First-principles data

formula & system & method & remark & result \\
\hline
Sn_3 cluster on the clean α-Al₂O₃(0001) surface & lowest-energy structure lying parallel to the surface & r2SCAN+rVV10 & - & minimum Sn-Sn interatomic distance in the cluster 3.09 angstrom; shortest bond length to surface O 2.30 angstrom; net atomic charge summed over the cluster, Bader method 0.39 e; sum of the Hirshfeld spin moments of the cluster atoms 0.0 μB; metal–support adhesion energy of the whole cluster, with the free cluster held in its adsorbed shape (positive if bound) 3.43 eV \\
cluster of 5 Sn atoms on Ru(0001) & most stable structure that is 3D or stands on the surface & r2SCAN+rVV10 & the program warned about an electronic state & minimum Sn-Sn interatomic distance in the cluster 3.06 angstrom; shortest bond length to surface Ru 2.63 angstrom; net atomic charge summed over the cluster, Bader method 1.02 e; sum of the Hirshfeld spin moments of the cluster atoms 0.0 μB; metal–support adhesion energy of the whole cluster, with the free cluster held in its adsorbed shape (positive if bound) 11.98 eV \\
a 3-atom Sn cluster on bare TiN(111), ending in Ti & lowest flat-lying form & DFT-PBEsol & the slab's magnetism may be an artefact & minimum Sn-Sn interatomic distance in the cluster 3.10 angstrom; shortest bond length to surface Ti 2.83 angstrom; net atomic charge summed over the cluster, Bader method -1.64 e; sum of the Hirshfeld spin moments of the cluster atoms 0.0 μB; metal–support adhesion energy of the whole cluster, with the free cluster held in its adsorbed shape (positive if bound) 8.76 eV \\
Sn_2 on the (101) face of α-cristobalite SiO₂, single silanol number 4.9 OH/nm² & lowest-energy structure lying parallel to the surface & r2SCAN+rVV10 & - & minimum Sn-Sn interatomic distance in the cluster 2.79 angstrom; shortest bond length to surface O 2.51 angstrom; net atomic charge summed over the cluster, Bader method 0.13 e; sum of the Hirshfeld spin moments of the cluster atoms 1.8 μB; metal–support adhesion energy of the whole cluster, with the free cluster held in its adsorbed shape (positive if bound) 0.62 eV \\